Simulation summary

formula; system; theory; remark; ⁷¹Ga QCC (C_Q) [MHz]
non-crystalline InGaZnO4 formed by cooling at 270 kelvin per picosecond; "Ga atom (bonded to 4 O; 3.88 Å from the defect) at interstitial H (charge -1; as a hydroxyl; nearest metals Zn at 2.4 Å, Zn at 2.4 Å, In at 2.5 Å, Ga at 2.6 Å and In at 2.6 Å)"; HSE06 on r2SCAN geometries; "such values missed their lab check; a learned potential made the glass; metals trap two of the electrons, and in HSE06 such forms are almost never as stable as charge +1"; -23.8